Computed values

TaSnSe₄ [P2/m, #10]; PBE+D3(BJ); cell volume per atom: 24.2 Å^3/atom
MgCdZn2O4 [Amm2]; r²SCAN; cell volume per atom: 13.5 Å^3/atom
Ga₂PN [C2/m, #12]; r²SCAN; cell volume per atom: 15.6 Å^3/atom
ordered CdTe₀.₇₅Se₀.₂₅ [P4̄3m, #215]; Stillinger-Weber (force field); cell volume per atom: 32.3 Å^3/atom